Simulation summary

Compound; Symmetry; System; Functional; Voronoi spin population of the atom [electrons]
monoclinic hafnium(IV) oxide; P21/c; Ca(Hf)–W(Hf) complex, charge -1, spin 1/2, about C1 symmetry, nucleus: O with 1 W at 1.91 Å, 1 Hf at 2.03 Å and 1 Ca at 2.22 Å, 1.91 Å from the atom with the most spin; r2SCAN on HSE06 geometries; 0.024